First-principles data

| formula | space group | functional | result | experiment |
|---|---|---|---|---|
| sodium aluminium hydride (NaAlH₄) | P1̄ | PBE | density 0.87 g/cm³; cohesive energy 2.38 eV/atom | NaAlH4 (phase not stated): density 1.28 g/cm³ (experimental density, tetragonal) |
| Cs₃Cu₃Se₄ | Immm | r²SCAN | density 5.06 g/cm³; energy above competing phases 50 meV/atom; cohesive energy 3.14 eV/atom; states at Fermi level 0.45 per eV per atom | - |
| LiMoN₂ | R3m | PBEsol | density 5.75 g/cm³; states at Fermi level 0.66 per eV per atom | - |
| B1 scandium(III) nitride | - | r²SCAN | density 4.30 g/cm³; cohesive energy 6.59 eV/atom | density 4.21 g/cm³ (B1), cohesive energy 6.7 eV per atom (rock-salt) |
| LiGaSn | P6₃mc | r²SCAN | density 5.16 g/cm³; energy above competing phases 14 meV/atom; cohesive energy 2.86 eV/atom; states at Fermi level 0.067 per eV per atom | - |
| palladium(II) diphosphate (Pd₂P₂O₇) | C2/m | PBEsol | density 3.88 g/cm³ | - |
| Li₂In₃ | P4/m | PBEsol | density 5.76 g/cm³; states at Fermi level 0.33 per eV per atom | - |
| Cs₃FeO₄ | P2₁2₁2₁ | r2SCAN+U | density 4.82 g/cm³; energy above competing phases -10 meV/atom | - |
| AgBiOBr₂ | P2₁/m | r2SCAN+rVV10 | density 7.51 g/cm³; energy above competing phases 11 meV/atom; cohesive energy 3.24 eV/atom | - |
| AgFe₃CrSe₅ | Cm | r²SCAN | density 5.45 g/cm³; cohesive energy 3.68 eV/atom; states at Fermi level 0.224 per eV per atom | - |
| half-Heusler ScNiBi | F4̄3m | r2SCAN+rVV10 | density 8.78 g/cm³; energy above competing phases -143 meV/atom; cohesive energy 4.60 eV/atom | - |
| LaGdO2Br2 | P4mm | r2SCAN+rVV10 | density 6.55 g/cm³; energy above competing phases 17 meV/atom; cohesive energy 6.12 eV/atom | - |